CoNi₂Pb (P4/mmm) | GGA-PBEsol | calculated density: 12.12 g cm⁻³ | mean nearest-neighbor separation: 2.629 Å | lattice parameter a: 3.717 Å | cell parameter along the c axis: 3.804 Å | mean distance between the lead site and the 12 closest atoms: 2.649 Å
Ti₂RuNi₂Ag₅ (P4/mmm) | r²SCAN | calculated density: 9.194 g cm⁻³ | mean nearest-neighbor separation: 2.712 Å | lattice parameter a: 2.780 Å | cell parameter along the c axis: 19.95 Å | Ag-site bond distance averaged over the first neighbor shell: 2.879 Å
CaSn₄Se₅ (R3̄m) | r²SCAN | calculated density: 5.523 g cm⁻³ | mean nearest-neighbor separation: 3.003 Å | lattice parameter a: 4.256 Å | cell parameter along the c axis: 52.31 Å | mean distance between the calcium site and the 6 closest atoms: 2.984 Å
Hf2Ir2Co2InSn (P-4m2) | r²SCAN | calculated density: 13.91 g cm⁻³ | mean nearest-neighbor separation: 2.760 Å | lattice parameter a: 4.521 Å | cell parameter along the c axis: 6.382 Å | mean distance between the tin site and the 8 closest atoms: 2.761 Å
Ta₂Au₉Ni (P4/mmm) | GGA-PBEsol | calculated density: 18.22 g cm⁻³ | mean nearest-neighbor separation: 2.810 Å | lattice parameter a: 4.168 Å | cell parameter along the c axis: 11.51 Å | mean distance between the gold site and the 12 closest atoms: 2.871 Å
LaY3Si4 (Cm), Cm order with 39% unlike pairs | r²SCAN | calculated density: 4.710 g cm⁻³ | mean nearest-neighbor separation: 2.734 Å | lattice parameter a: 8.765 Å | lattice parameter b: 12.85 Å | cell parameter along the c axis: 6.841 Å | angle β between the conventional lattice vectors a and c: 108.5 deg
Cs2Cu2ZrTe4 (P1) | r²SCAN | calculated density: 5.106 g cm⁻³ | mean nearest-neighbor separation: 2.880 Å | lattice parameter a: 8.256 Å | lattice parameter b: 8.859 Å | cell parameter along the c axis: 9.691 Å
Cs₄RbKSb₂ (P6̄2m) | HSE06 | calculated density: 3.550 g cm⁻³ | mean nearest-neighbor separation: 3.817 Å | lattice parameter a: 11.03 Å | cell parameter along the c axis: 11.98 Å | mean distance between the antimony site and the 11 closest atoms: 4.011 Å